SrCaGa (P4/nmm) / HSE06 (remark: without LO-TO splitting) / maximum zone-center phonon frequency (no LO-TO splitting): 211 1/cm
rhombohedral Cl<sub>6</sub>Pb<sub>2</sub>Sn (R-3m, No. 166) / LDA / conduction-band effective mass: 0.58 m₀
tetragonal In<sub>2</sub>N<sub>4</sub>SnZn (I-4, No. 82) / LDA (remark: doubtful: it includes the strain energy of another functional's geometry) / heat of formation: -0.19 eV atom⁻¹
triclinic Al<sub>2</sub>CaMg<sub>2</sub>Se<sub>6</sub> (P1, No. 1) / HSE06 / density: 3.294 g/cm^3 / average distance from each atom to its closest neighbor: 2.446 Å / unit cell dimension a: 7.440 Å / lattice parameter b: 7.471 Å / c-axis lattice parameter: 7.665 Å / mean nearest-neighbour (NN) distance of magnesium for a coordination number of 4: 2.559 Å
LaSc₂NC₂ (P-3m1, no. 164) / PBEsol / volume: 14.0 A^3/atom
monoclinic AgLa<sub>3</sub>O<sub>6</sub> (P2/m, No. 10) / PBEsol / B<sub>0</sub>: 121 GPa
monoclinic Br<sub>3</sub>I<sub>3</sub>Li<sub>2</sub>Te (Cm, No. 8) / MVS / reciprocal of the direction-averaged inverse hole effective mass: 1.330 m₀
tetragonal Co<sub>2</sub>Cu<sub>2</sub>NiPt (P4/mmm, No. 123), +1% biaxial strain in the (001) plane, other dimensions held / r2SCAN / lowest optical phonon frequency at Γ (imaginary shown as negative): 76.16 1/cm
Sc4AlGa3 (Cm), at 5 GPa / SG4 / electronic DOS in a window of about ±0.2 eV centered on the Fermi energy: 1.006 states/eV per atom
trigonal OTi<sub>6</sub> (P-31m, No. 162) / PBEsol (remark: without LO-TO splitting) / maximum zone-center phonon frequency (no LO-TO splitting): 517 1/cm
monoclinic Nb<sub>2</sub>Os<sub>3</sub>Rh<sub>6</sub>Ta (C2/m, No. 12) / PET-OMAD-S (machine-learned potential) / transverse elastic wave velocity in the polycrystal: 3.255 km/s / elastic Debye temperature θ<sub>D</sub>: 443.3 K
rhombohedral CCuNSe (R3m, No. 160) / PET-OMat-S+D3(BJ) (machine-learned potential) / arithmetic mean of the Voigt and Reuss shear moduli: 13.55 GPa / E<sub>VRH</sub>: 37.23 GPa / elastic tensor component C<sub>11</sub>: 53.59 GPa / elastic tensor component C<sub>12</sub>: 32.87 GPa / elastic tensor component C<sub>13</sub>: 34.13 GPa / elastic tensor component C<sub>33</sub>: 193.5 GPa